Simulation summary

r²SCAN gives Sb substituting for Sn in Sn2CGe [P-4m2] (1 in 16) a density of electronic states g(E) within roughly 0.4 eV on either side of the Fermi level of 0.147 states/eV per atom. r²SCAN predicts that a (100) slab of CdHg3MgS5 [No. 44] (t_film = 6.2 Å) has a calculated VBM–CBM gap of 1.16 eV. GGA-PBEsol predicts that the Te_I defect in IK [No. 71] (1-in-16 doping, with -2.25% equibiaxial strain parallel to (110)) (remark: doubtful) has a largest atomic spin magnetic moment of 0.338 Bohr magnetons. LDA predicts that RuSiZr [No. 189] (remark: doubtful) has a density of electronic states g(E) within roughly 0.4 eV on either side of the Fermi level of 0.476 states/eV per atom. GGA-PBEsol predicts that the neutral O_i defect in alpha-ClCs [No. 221] (32 atoms per supercell) has a calculated widest DOS gap near the Fermi level E_F of 3.423 eV and a calculated energy gap between occupied and unoccupied states of 3.423 eV. Experimentally, undoped ClCs (ClCs type, Pm-3m) has a band gap of 8.3 eV (mostly low-temperature values). rev-vdW-DF2 gives a two-dimensional (2D) nanosheet of Ge4SSe3 [No. 26] (2-layer) (remark: doubtful) a CBM depth below vacuum of 3.76 eV. LDA gives a (11-20) slab of C2CrTi [No. 166] (t_film = 8.8 Å) a work function Φ of 4.51 eV. GGA-PBE gives the neutral Si_i defect in CGeSiSn [No. 6] (24 atoms per supercell) a density of electronic states g(E) within roughly 0.4 eV on either side of the Fermi level of 0.248 states/eV per atom. RPBE predicts that a (10-10) slab of As2Ga3P [No. 186] (t_film = 6.8 Å) has an IP of 4.79 eV. SevenNet-0 (machine-learned potential) predicts that a two-dimensional (2D) nanosheet of Al4In2S2Se3Te has an average in-plane Young's modulus Y_2D of 47.34 N/m. GGA-PBEsol gives the (11-20) surface of RhCo [R-3m] (6.5 Å film) a calculated VBM–CBM gap of 0.00 eV. GGA-PBE gives a (11-20) slab of Al2GaInN4 [No. 156] (t_film = 8.1 Å) a specific surface energy of 1.49 J/m^2. PET-OMat-S+D3(BJ) (machine-learned potential) predicts that a neutral S vacancy (site 2 of 3) in HfZrS3Se [P3m1] (24-atom cell, from the pure elements) has an energy of formation of 4.02 eV. PET-MAD-S 1.6 (machine-learned potential) gives Al2AsIn8P6Sb3 [No. 6] a ΔE_f of -0.31 eV/atom. GGA-PBEsol gives a slab cut parallel to the (001) plane of GeO2 (~7 Å thick, outermost Ge replaced by Hf) a calculated VBM–CBM gap of 1.44 eV. GGA-PBE predicts that a slab cut parallel to the (100) plane of Cu3Sb (approximately 9 Å thick) has an a-axis lattice constant of 5.192 Å, a unit-cell edge length b of 5.475 Å, an average distance from each atom to its closest neighbor of 2.591 Å and a thickness t measured between outermost atomic centres of 6.734 Å. LDA gives the neutral Te_Bi defect in BiGeSbTe4 [No. 160] (28-atom cell, chemical potentials of the pure elements) (remark: doubtful: it includes the strain energy of another functional's geometry) an energy of formation of 1.08 eV. GGA-PBEsol predicts that a (100) slab of MoW4 [No. 12] (t_film = 19.3 Å) has a specific surface energy of 3.84 J/m^2. PET-MAD-S 1.6 (machine-learned potential) predicts that the I_Se defect (site 6 of 7) in Se7Ta2TeW2 [No. 1] (site fraction 1/14) (remark: doubtful: it includes the strain energy of another functional's geometry) has a substitution energy of 0.76 eV. GGA-PBE predicts that a neutral F vacancy (next to 9 F and 3 Lu) in LuF3 [P-3c1] (24-atom cell) has a total magnetization of the cell of 1 Bohr magnetons and a largest atomic spin magnetic moment of 0.176 Bohr magnetons. Stillinger-Weber (force field) predicts that CdHg2Te4Zn [No. 121] has a polycrystalline transverse sound velocity of 1.567 km/s and a Debye temperature from elastic wave velocities of 164.2 K. r²SCAN predicts that a (001) slab of monoclinic Ag2CO3 (t_film = 9.8 Å) has a specific surface energy of 0.46 J/m^2. GGA-PBE gives the neutral S_Se defect (site 1 of 2) in Pt3S3Se2Te [No. 8] (27-atom cell, chemical potentials of the pure elements) (remark: doubtful: it includes the strain energy of another functional's geometry) an energy of formation of -0.19 eV. GGA-PBE predicts that the (100) surface of Mg2CaSn2S5 [I4/mmm] (4.0 Å film) has a specific surface energy of 0.27 J/m^2.